amorphous gallium zinc oxide with an atomic Ga:Zn ratio of 2:1, O atom (neighbours Ga at 1.82 Å (which has 4 O), Ga at 1.86 Å (4 O), Zn at 1.96 Å (4 O); 3.9 Å from the defect) at an O vacancy with one H 2.3 Å away (charge -1; as H on metal; the missing O was bonded to 2 Ga and 1 Zn; the metals nearest to the vacant site are Zn at 1.2 Å, Ga at 1.7 Å, Ga at 2.5 Å, Ga at 3.0 Å and Ga at 3.1 Å) by DFT (r2SCAN) (remark: such values missed their lab check; a learned potential made the glass; metals trap two of the electrons) -> electric quadrupole coupling constant C_Q of the O-17 nucleus 3.97 MHz, asymmetry η$_{Q}$ of the quadrupole coupling tensor 0.42
monoclinic ZrO2 (P21/c), F on O's site, threefold O site, charge +1, no free-carrier scattering, 1e20 defects/cm³, averaged over directions by HSE06 (partly with r2SCAN force constants) + T-matrix and Boltzmann transport (remark: the same calculation in r2SCAN missed its lab check on dopants that give free carriers; the defect's scattering is probably a little low; the host's anharmonic force constants fit less well than usual) -> reduction in lattice thermal conductivity at room temperature 3.4 %, defect-induced thermal resistivity at room temperature 3.3 m K/kW
amorphous In-Ga-Zn oxide (In:Ga:Zn = 2:3:1), Zn atom (bonded to 5 O; to 4 O without the defect; 2.42 Å from the defect) at interstitial H (charge -1; as a hydroxyl; nearest metals Zn at 2.3 Å, Zn at 2.4 Å, Ga at 2.5 Å, Ga at 2.6 Å and Zn at 2.7 Å) by DFT (r2SCAN) (remark: such values missed their lab check; a learned potential made the glass; metals trap two of the electrons, and in HSE06 such forms are almost never as stable as charge +1) -> electric quadrupole interaction constant C_Q(⁶⁷Zn) -11.3 MHz, asymmetry η$_{Q}$ of the quadrupole coupling tensor 0.80
Ta2Si (I4/mcm), free-standing 1.76 nm thick (101) film, 27 atomic layers, both faces Ta-terminated and cut 0.34 Å above the next Si layer, 300 K, current along [1-1-1] by RPBE on rescaled r2SCAN geometries (remark: not checked against measurements) -> width-normalised ballistic conductance for a chemical potential shift of -0.2 eV 5.75 G₀/nm, width-normalised ballistic conductance for a chemical potential shift of -0.1 eV 5.31 G₀/nm, width-normalised ballistic conductance for a chemical potential shift of +0.1 eV 5.55 G₀/nm, width-normalised ballistic conductance for a chemical potential shift of +0.2 eV 6.61 G₀/nm
Br loss from CH$_{3}$Br* to give CH$_{3}$* and Br* on the Si-terminated (210) facet of HfSi (axis convention b < c < a) by r2SCAN+rVV10//rev-vdW-DF2 (remark: the same calculation in rev-vdW-DF2 missed its lab check) -> activation energy from the adsorbed reactant 0.73 eV, TS energy vs. gas-phase reactant -0.20 eV
Ni in place of Si at the (131) twin boundary in C54-phase TiSi$_{2}$, coverage of 2.74 solute atoms per nm², with c the longest axis and a the shortest by DFT (r2SCAN) -> nearest-neighbour Ni–Si spacing (minimum) 2.36 Å, nearest-neighbour Ni–Ti spacing (minimum) 2.54 Å, nickel solute charge by Bader partitioning -0.60 e, increase in normal expansion over the pure, solute-free grain boundary -0.04 Å
V_Si near the Si$_{3}$N$_{4}$/Si(001) interface, Si side of interface 1, d = 3.8 Å by HISS (remark: one site in one model; the defect moves or rebonds away from this site; includes a wider rearrangement of the stack; the carrier is trapped on other atoms nearby; the same calculation in HSE06 missed its lab check) -> E(+2/0) − E$_{V}$, with E$_{V}$ of Si 0.16 eV
amorphous Ga-Zn oxide (Ga:Zn = 1:2), O atom (bonded to 1 Ga and 2 Zn; 3.56 Å from the defect) at an O vacancy holding two H (charge +2; as one H on metal and a hydroxyl; the missing O was bonded to 1 Ga and 3 Zn; nearest metals Zn at 1.7 Å, Zn at 2.0 Å, Zn at 2.9 Å, Ga at 3.0 Å and Zn at 3.1 Å) by DFT (r2SCAN) (remark: not checked against measurements; a learned potential made the glass; includes a lasting rearrangement of the glass; without the cell's charged background, about 0.2 eV higher per unit of positive charge; with the core hole its sign may differ) -> initial-state O 1s binding energy relative to the average for oxygen in the defect-free film -0.31 eV, O 1s binding energy shift without final-state effects, relative to the same atom in the absence of the defect -0.05 eV
amorphous In-Ga-Zn-O (In:Ga:Zn = 2:1:1), In atom (bonded to 5 O; 3.48 Å from the defect) at an O vacancy (charge +2; the missing O was bonded to 2 In, 1 Ga and 1 Zn; nearest metals In at 2.1 Å, Ga at 2.4 Å, In at 2.7 Å, Zn at 2.7 Å and In at 3.5 Å) by DFT (r2SCAN) (remark: not checked against measurements; a learned potential made the glass; without the cell's charged background, about 0.2 eV higher per unit of positive charge; with the core hole its sign may differ) -> initial-state In 1s binding energy relative to the average for indium in the defect-free film -0.09 eV, In 1s binding energy shift without final-state effects, relative to the same atom in the absence of the defect -0.08 eV
As-terminated GaAs(001) capped with Al$_{2}$O$_{3}$, Al atom (bonded to 4 O at 1.79 to 1.91 Å and 1 Cl at 2.32 Å; bonded to the added Cl; 2.1 Å into the amorphous Al2O3 from the interface) at an As dangling bond (backed by two Ga) with added Cl (charge 0; 0.5 Å into the GaAs from the interface) in a stack by r2SCAN ΔSCF on HSE06 geometries (remark: atoms' shifts narrowly missed their lab check; one small model of the interface; the passivant doesn't stay bonded at the defect; the defect has rebonded away from its first site; the frozen core made Al's shifts 12% off in test molecules) -> aluminum 2p binding energy minus its average over the interior of the amorphous Al$_{2}$O$_{3}$ lacking the defect -0.14 eV
amorphous silicon oxycarbide with 9% C and no H (modelled as Si42C10O64), reaction Si-C + HCl → Si-Cl + H-C of one molecule with one Si-C bond, at one 1.89 Å bond picked as typical, with the attacked Si bonded to 2 O and 2 C, and the leaving C to 4 Si at angles of 84°, 103° and 112° to the bond by r2SCAN on r2SCAN+rVV10 geometries (remark: not checked against measurements; the glass is a bond-switching model) -> pre-reactive complex energy relative to the separated reactants (free molecule and empty glass) 1.81 eV
Si–O bond-breaking reaction of the SiO$_{2}$ model cluster SiF$_{3}$-OSi(OH)$_{3}$ with HO$_{2}$⁻ (O–O bond retained) in water, associative attack at 1 molar etchant, with 3 more water molecules included explicitly by ωB97M-V/C-PCM//B3LYP-D4 (remark: this method missed its lab check) -> largest free energy barrier at 25 °C measured from the reactants or any preceding minimum 55.5 kJ mol⁻¹, log10 of the reaction rate per bond in 1/s from the Eyring equation at 25 °C with 1 M etchant 3.1
gaseous InMe(NH2)2, name: diamido(methyl)indium by binary-encounter-Bethe (BEB) theory on G0W0 levels//ωB97X-D3(BJ) (remark: not checked against measurements) -> electron energy E$_{max}$ at peak ionization cross section 76 eV
surface reaction Si$_{3}$H$_{8}$(ads) → SiH$_{3}$SiHSiH$_{3}$(ads) + H(ads) on Co/Si-terminated CoSi(100) initially covered with CO at 3.4 per nm², lateral cell area: 1.17 nm² by harmonic transition-state theory on r2SCAN+rVV10//rev-vdW-DF2 (remark: the same calculation in rev-vdW-DF2 missed its lab check on clean surfaces' barriers; the barrier may be too low, as DFT didn't follow the whole path; the slab's lower magnetic state isn't used) -> log10 of the probability of reaction per impinging gas molecule at 300 °C, provided the layer does not block it 0.0
Ru (#194), (0001) cleavage through a layer of substitutional Al on Ru sites, 15.79 Al atoms/nm² (1 per primitive in-plane cell), charge-neutral supercell, cleaved between atomic layers 2.13 Å apart by DFT (r2SCAN) -> rigid decohesion energy at an opening of 0.25 Å 0.424 J/m2, rigid decohesion energy at an opening of 0.45 Å 1.109 J/m2, rigid decohesion energy at an opening of 0.56 Å 1.528 J/m2, rigid decohesion energy at an opening of 0.65 Å 1.871 J/m2, rigid decohesion energy at an opening of 0.9 Å 2.758 J/m2, rigid decohesion energy at an opening of 1.4 Å 4.021 J/m2
Cu (#225), Ni-S complex formed by replacing two Cu atoms with one Ni and one S, 108-site supercell, pair separation 3.66 Å, lattice-site separation 3.57 Å, 4 common host neighbors by RPBE on rescaled r2SCAN geometries (remark: the same calculation in r2SCAN missed its lab check on indium's pairs in Cu and Ag) -> E$_{bind}$ (> 0 attractive, < 0 repulsive) -0.030 eV
monoclinic HfO$_{2}$ (#14), $\mathrm{Sn_{Hf}}$-$\mathrm{Sn_{Hf}}$ pair, charge +1, spin 1/2, about C1 symmetry, nucleus: Hf with 7 O at 2.04 to 2.24 Å, 2.24 Å from the atom with the most spin by PBEsol on HSE06 geometries (remark: the isotropic part lacks core polarization) -> ¹⁷⁷Hf Fermi contact hyperfine interaction -10.3 MHz, axial part (A∥ − A$_{iso}$)/2 of the ¹⁷⁷Hf hyperfine tensor -0.36 MHz
α-cristobalite SiO2(101) with 4.9 single silanols per nm², band of the rock of CH2 bonded to two C (mixed with the skeletal bend at Ir bonded to four C and two O; Ir-C stretch of CH bonded to two C and Ir; the 5th highest in wavenumber of 5 such; one mode per cell) at the reacting site after the step O-H* + Ir(EtCp)(cod) → O-Ir(cod)* + EtCpH (cod = 1,5-cyclooctadiene), 1.6 nm² cell by r2SCAN+rVV10 (remark: such values missed their lab check in r2SCAN+rVV10; the product may have lower forms; less sure, as it couples to atoms that were held) -> vibrational frequency in the harmonic approximation 420 cm-1, harmonic wavenumber ν̃ of the deuterated analogue (D instead of H) 380 cm-1
wurtzite ZnO (P63mc), interstitial Fe, charge +2, 4 unpaired electrons, no free-carrier scattering, 1e20 defects/cm³, averaged over directions by PBEsol (partly with r2SCAN force constants) + T-matrix and Boltzmann transport (remark: the same calculation in r2SCAN missed its lab check on dopants that give free carriers; the defect's scattering is probably a little low; leaves out scattering by the defect's spin or reorientation; sensitive to a small gap between the defect's levels) -> phonon thermal conductivity at room temperature including only the defect's force-constant perturbation and not its mass 27.0 W/(m·K)
MgO(100)-supported Sb_5 cluster (bare support), without surface reaction by rev-vdW-DF2 (remark: the same calculation in r2SCAN+rVV10 missed its lab check; the program warned about an electronic state; the flat form isn't level) -> heaped or upright minus flat-lying energy difference -0.46 eV
amorphous indium gallium oxide with an atomic In:Ga ratio of 1:2, O atom (bonded to 1 In and 2 Ga; 2.58 Å from the defect) at an O vacancy (charge +2; the missing O was bonded to 2 Ga; nearest metals Ga at 2.2 Å, Ga at 2.7 Å, Ga at 2.9 Å, In at 3.4 Å and In at 3.5 Å) by HSE06 on r2SCAN geometries (remark: such values missed their lab check; a learned potential made the glass) -> electric quadrupole coupling constant C_Q of the O-17 nucleus 5.60 MHz
a Ge dangling bond (backed by two Si and one Ge) with P in place of the Ge near the interface of SiO2 on relaxed Si0.5Ge0.5(001), 0.5 Å into the Si0.5Ge0.5 from interface 2 by hybrid DFT (HSE06) (remark: one site in one model; not checked against measurements) -> passivation reaction energy (negative if exothermic) exchanging atoms with black P and Ge (Fermi level at mid-gap of Si0.5Ge0.5) -1.10 eV
Si(100)-(2×1):F with one F per dimer atom, etch step (*Si)2(*SiF)SiF + F2(g) → (*Si)(*SiF)SiF2 + *SiF (F2 breaking the Si-Si back bond; doped with P; P in place of a subsurface Si, two bonds from the site), 1.18 nm² slab model by r2SCAN+rVV10 (remark: a state is metallic, and so sensitive to the k-mesh; for very heavy doping, and the dopant's effect is uncertain by about 0.1 eV) -> shorter of the two new Si-F bond lengths in the product 1.59 Å, length of the new Si-F bond in the product, longer of two 1.63 Å
rutile GeO2 (P42/mnm), Y on Ge's site, charge +1, spin 1, about C2v symmetry, nucleus: O with 2 Ge at 1.94 to 1.98 Å and 1 Y at 2.32 Å, with the most spin, mean of 2 alike by DD-PBE0 on HSE06 geometries -> a$_{iso}$(¹⁷O) -26.5 MHz, ¹⁷O anisotropic HFCC A$_{aniso}$ (A∥ = A$_{iso}$ + 2A_aniso) -62.7 MHz, eQV_zz/h at the ¹⁷O nucleus -12.4 MHz, N↑ − N↓ in the atom's Voronoi cell 0.825 electrons
wurtzite GaN (P63mc), W on Ga's site, charge +2, spin 1/2, about Cs symmetry, nucleus: Ga with 4 N at 1.92 to 2.00 Å, 3.27 Å from the atom with the most spin, mean of 2 alike by DD-PBE0 on HSE06 geometries (remark: the isotropic part lacks core polarization) -> gallium-69 contact hyperfine constant 113 MHz, ⁶⁹Ga anisotropic hyperfine parameter b (A∥ = a + 2b) 6.87 MHz
amorphous In-Ga-Zn oxide (In:Ga:Zn = 3:2:1), nearest metal to an H on metal at an O vacancy holding two H (charge 0) by DFT (r2SCAN) (remark: such values missed their lab check, which had only other elements; a learned potential made the glass) -> average absolute ¹¹⁵In quadrupole coupling constant C_Q over 6 sites occupied by In 295 MHz, ¹¹⁵In quadrupole coupling e²qQ/h (C_Q), smallest magnitude among 6 sites occupied by In 103 MHz, upper end of the range of ¹¹⁵In C_Q magnitudes at 6 indium sites 443 MHz, 1σ variation over 6 In sites in the unsigned ¹¹⁵In NMR quadrupolar coupling C_Q 134 MHz
transition state of the gas-phase silylation Ir(acac)(cod) + SiH2Cl2 → Ir(SiHCl2)(cod) + Hacac, singlet path, step 2 of 2; Hacac: acetylacetone (enol), acac: acetylacetonate, cod: 1,5-cyclooctadiene by ωB97X-D3(BJ) -> length of the Ir–O bond that is cleaved in the reaction 2.02 Å, Ir–O Mayer BO (bond cleaved in the reaction) 0.58, length of the H–Si bond that is cleaved in the reaction 2.61 Å, H–Si Mayer BO (bond cleaved in the reaction) 0.06, d(Ir–Si) for the bond formed by the reaction 2.30 Å, iridium-silicon bond order from Mayer analysis for the bond that the reaction forms 0.91
reaction of the H$_{2}$PO$_{4}$⁻ anion with Si(OSiH$_{3}$)$_{2}$(OH)–OH (model compound for SiO$_{2}$) that cleaves the Si–O linkage in water, associative attack at 1 molar etchant, with 3 more water molecules included explicitly by ωB97M-V/SMD//B3LYP-D4 (remark: this method missed its lab check) -> electronic energy of the product complex relative to the isolated reactants -58.5 kJ mol⁻¹
nitrogen vacancy (V_N) close to the interface between amorphous Al$_{2}$O$_{3}$ and amorphous Si$_{3}$N$_{4}$, layer: amorphous Si$_{3}$N$_{4}$, distance from interface 2: 3.1 Å, bonded atoms: 3 Si by hybrid DFT (HSE06) (remark: one site in one model; a metastable level; the glass itself may hold the carrier; the carrier is trapped on other atoms nearby; this method missed its lab check) -> (+3/+2) charge transition level above the a-Si$_{3}$N$_{4}$ VBM 0.41 eV, separation between the amorphous Si$_{3}$N$_{4}$ conduction-band edge and the +3/+2 trap level, E$_{C}$ − E$_{t}$ 4.03 eV, (+3/+2) charge transition level above the a-Al$_{2}$O$_{3}$ VBM 2.54 eV, separation between the amorphous Al$_{2}$O$_{3}$ conduction-band edge and the +3/+2 trap level, E$_{C}$ − E$_{t}$ 2.89 eV
monoclinic (P21/c) Hf0.25Zr0.75O2 with Mg on 6.25% of the cation sites and compensating vacancies on 3.12% of the O sites, stress-free, one quasi-random Zr23Hf7Mg2O62 cell by DFT (r2SCAN) (remark: not checked against measurements) -> shortest axis of the pseudocubic unit cell 5.148 Å, length of the middle pseudocubic axis 5.183 Å, longest pseudocubic lattice constant 5.317 Å
H/Ge(111) at a coverage of one H on every top-layer Ge atom, etch step (*Ge)3GeH + Cl2(g) → (*Ge)2GeHCl + *GeCl (Cl2 breaking the Ge-Ge back bond), 1.25 nm² slab model by r2SCAN+rVV10 (remark: not checked against measurements) -> energy of reaction from isolated reactants to product at the most favorable site sampled -0.40 eV
clean Ni(111), ordered monolayer of the phosphonic acid C6H7O3P (R-PO(OH)2 → RPO3H* + ½ H2, R = phenyl), surface density 4.81 molecules per nm², 2 in each cell by rev-vdW-DF2 (remark: this kind of calculation missed its lab check) -> z$_{max}$(molecules) − z$_{max}$(uncoated surface), excluding H atoms 6.9 Å